Computed values

## NbRhIrCu in F-43m
r2SCAN meta-GGA results
calculated bandgap energy: 0.00 eV

## La6MgRu2 intermetallic in C2/m, #12
r2SCAN meta-GGA results
d_NN(La–Ru): 2.41 Å
closest La–La contact distance: 2.98 Å
d_NN(La–Mg): 3.31 Å